First-principles data

According to r2SCAN+rVV10 with HSE06 band edges, SnO(001) with a trigonal Si₃N₄(10-10) overlayer has a valence band step from SnO to Si₃N₄ of -1.77 eV and a conduction band step from SnO to Si₃N₄ of 4.13 eV.